Computed values

| Compound | Space group | Theory | Remark | Formation enthalpy [eV atom⁻¹] |
|---|---|---|---|---|
| SrGa₄S₇ | C2/c, monoclinic | r²SCAN+D4 | doubtful: it includes the strain energy of another functional's geometry | -1.16 |